DFT results

HSE06-D3(BJ)//r²SCAN+rVV10 gives the etch step (*O)3SiF + FNO(g) → (*O)2SiF2 + *ONO (FNO breaking the Si-O back bond) on α-cristobalite SiO2(101) with 4.9 F per nm² (1.63 nm² cell) (remark: not checked against measurements) a reactant adsorption energy (negative if bound) of -0.17 eV, a product energy relative to the separated reactants of 0.44 eV and a reaction energy ΔE at the best site identified (product minus isolated reactants) of 0.37 eV.

r²SCAN+rVV10 gives the reaction Ga(CH3)3(g) → Ga(CH3)2* + CH3* (dissociative adsorption; the two halves go to the two atoms of one dimer) at whichever two nearby dimer atoms give the lowest path (bare Si and bare Si) on clean Si(001)-2×1 (2.36 nm² cell) (remark: not checked against measurements) an adsorption energy before reaction (negative if bound) of -0.52 eV and a reaction energy from separated reactants to product of -2.86 eV.

r²SCAN+rVV10 gives the reaction SiH2Cl2(g) → SiH2Cl* + Cl* (dissociative adsorption; SiH2Cl goes to the Si atom and Cl to the Ge atom) at neighbouring atoms of two dimers in one row (bare Si and bare Ge) on H-terminated Si(001)-(2×1) except at the reaction site (2.36 nm² cell) (remark: not checked against measurements) an adsorption energy before reaction (negative if bound) of -0.37 eV, a reaction energy from separated reactants to product of -1.92 eV and a ΔE_rxn from the separated reactants to the product, at the most favourable site found of -2.36 eV.